[r²SCAN] CuSc7Zr8N16 [Cm]: surface energy of the lowest termination of the easiest face at the N-rich limit = 1.86 J/m²
[r²SCAN] Zr3AlN [Cmcm, No. 63]: surface energy of the lowest termination of the easiest face at the N-rich limit = 1.81 J/m², work function of the lowest termination of the easiest face at the N-rich limit = 3.73 eV
[r²SCAN] PdAuRe2N4 [Pm, No. 6]: surface energy of the lowest termination of the easiest face at the N-rich limit = 1.34 J/m²
[r²SCAN] ZnTi4N3 [P63/mmc, No. 194]: surface energy of the lowest termination of the easiest face at the N-rich limit = 1.78 J/m², work function of the lowest termination of the easiest face at the N-rich limit = 3.16 eV
[r²SCAN] Ti13Mo6N21 [P-31m, No. 162], rich: N: surface energy of the lowest termination of the easiest face at the N-rich limit = 1.61 J/m², work function of the lowest termination of the easiest face at the N-rich limit = 2.84 eV
[r²SCAN] Ti6WN8 [Fm-3m, No. 225], rich: N: surface energy of the lowest termination of the easiest face at the N-rich limit = 1.11 J/m², work function of the lowest termination of the easiest face at the N-rich limit = 3.48 eV
[r²SCAN] Re5CN [P-6m2, No. 187], rich: N: surface energy of the lowest termination of the easiest face at the N-rich limit = 1.46 J/m²
[PBEsol] Nb2WRe5N12 [Amm2, No. 38], rich: N: surface energy of the lowest termination of the easiest face at the N-rich limit = 0.62 J/m², work function of the lowest termination of the easiest face at the N-rich limit = 7.26 eV
[r²SCAN] Hf2Zr6B5AsN4 [P63/mmc], rich: N: surface energy of the lowest termination of the easiest face at the N-rich limit = 1.82 J/m², work function of the lowest termination of the easiest face at the N-rich limit = 5.60 eV
[PBEsol] Ta3W12MoN24 [P-31m, No. 162], rich: N: surface energy of the lowest termination of the easiest face at the N-rich limit = 1.93 J/m², work function of the lowest termination of the easiest face at the N-rich limit = 7.60 eV
[r²SCAN] CuVMo2N4 [P-6m2, No. 187], rich: N: surface energy of the lowest termination of the easiest face at the N-rich limit = 2.25 J/m²